First-principles data

*RuH(PF2)2(PF3) → *Ru(PF2)2(PF3) + *H over Ru(0001) by harmonic transition-state theory on r2SCAN+rVV10//rev-vdW-DF2 (remark: the same calculation in rev-vdW-DF2 missed its lab check on barriers) → log10 of the forward rate constant in s⁻¹ (200 °C) 10.8, log10 of the forward rate constant in s⁻¹ (300 °C) 11.2, log10 of the forward rate constant in s⁻¹ (400 °C) 11.5
the reaction MoO2I2* → MoOI2* + O* on Mo(111) by harmonic transition-state theory on RPBE//rev-vdW-DF2 (remark: a bond is so stretched that an adsorbate may be little more than its pieces; it probably has a faster way to split) → log10 of the forward rate constant in s⁻¹ (200 °C) 7.8, log10 of the forward rate constant in s⁻¹ (300 °C) 8.7, log10 of the forward rate constant in s⁻¹ (400 °C) 9.4